First-principles data

r2SCAN ΔSCF gives S on O's site next to a vacancy of Ga in beta-Ga2O3 (C2/m) (charge -3, on the Ga site with 4 O at 1.84 to 1.87 Å, the Ga site with 4 O at 1.84 to 1.87 Å, the Ga site with 4 O at 1.84 to 1.87 Å and the O site with 3 Ga at 1.84 to 1.94 Å, atom: Ga with 5 O at 1.95 to 2.12 Å and 1 S at 2.23 Å, 2.2 Å from the defect) (remark: such values missed their lab check, which had only other elements) a Ga 2p BE shift referenced to the same crystallographic site in the pristine host of -0.95 eV, a Ga 2p core-level binding energy shift relative to the average over Ga sites in the perfect crystal of -0.99 eV, an initial-state contribution to the Ga 2p core-level shift relative to the same site in the perfect crystal of -0.69 eV and a screening contribution to the Ga 2p binding-energy shift with respect to the corresponding site in the pristine crystal of -0.26 eV.

HSE06 gives the complex formed by carbon replacing oxygen and magnesium replacing hafnium (C_O–Mg_Hf) in monoclinic HfO2 (P21/c) (charge +1, spin 1/2, on the O site with 3 Hf at a mean 2.08 Å, about C1 symmetry, nucleus: O with 1 C at 1.43 Å, 2 Hf at 2.19 to 2.21 Å and 1 Mg at 2.46 Å, 1.43 Å from the atom with the most spin) a smallest-magnitude principal value of the ¹⁷O hyperfine tensor of 4.25 MHz, an intermediate-magnitude principal value of the ¹⁷O hyperfine tensor of 4.97 MHz, a ¹⁷O principal hyperfine coupling constant (largest in magnitude) of -47.1 MHz and a core-polarisation term of the isotropic ¹⁷O HFCC of 13.1 MHz.